Computed values

WRu3 intermetallic [R-3m] was studied in PET-OMAD-S (machine-learned potential), where its lowest optical phonon at the zone centre (negative if imaginary) equals -227.8 cm⁻¹.